| Crystal | Symmetry | System | Theory | Result |
|---|---|---|---|---|
| InGa2Al2N5 | R3m, rhombohedral | neutral nitrogen vacancy defect (site 3 of 5), 30-atom simulation cell | DFT (PBEsol) | mean outward shift of the defect site's first shell of neighbours -0.034 Å; largest shift of a host atom 0.039 Å |
| Na2Au2PbGe | Cm, monoclinic | (010) surface plane, 9.3-Å-thick slab | DFT (LDA) | density of states within about 0.2 eV of the Fermi level 0.346 states/eV per atom |